DFT results

Formula; Case; Method; Remark; Result
a-SiO2 with a surface OH coverage of 4.1 per nm²; inhibitor layer of CF3C2H4SH (bound by CF3C2H4SH + OH* → C3H4SF3* + H2O), supercell area of 1.45 nm²; r2SCAN+rVV10; "this method missed its lab check on layers' densities and losses; one patch of a glass that a learned potential made; the full layer is unfavourable at 200 °C and 100 Pa; the slab has a lower form; this layer may not form"; coverage at saturation, defined by site exhaustion or by further molecules gaining over 0.6 eV less than the first 3.4 molecules per nm²
bare W(110); inhibitor layer of 3-hexyne (bound by hexyne → C6H9* + ½ H2), 1.48 nm² cell; r2SCAN+rVV10; this method missed its lab check on layers' densities and losses; coverage at saturation, defined by site exhaustion or by further molecules gaining over 2.0 eV less than the first 3.4 molecules per nm²
a-Al2O3 with a surface OH coverage of 7.2 per nm²; inhibitor layer of methoxytrimethylsilane (bound by SiMe3(OMe) + H* → SiC3H9* + CH4O), supercell area of 1.11 nm²; r2SCAN+rVV10; "this method missed its lab check on layers' densities and losses; one patch of a glass that a learned potential made; sensitive to the site; the slab has a lower form; this layer may not form"; coverage at saturation, defined by site exhaustion or by further molecules gaining over 0.5 eV less than the first 2.7 molecules per nm²
a-HfO2 with 6.7 F/nm²; inhibitor layer of (dimethylamino)trimethylsilane (bound by SiMe3(NMe2) + F* → C2H6N* + SiC3H9F), supercell area of 1.19 nm²; optB88-vdW//r2SCAN+rVV10; "r2SCAN+rVV10 missed its lab check on layers' densities and losses; another form might fill its gaps; one patch of a glass that a learned potential made; the slab has a lower form; this layer may not form"; coverage at saturation, defined by site exhaustion or by further molecules gaining over 0.8 eV less than the first 3.3 molecules per nm²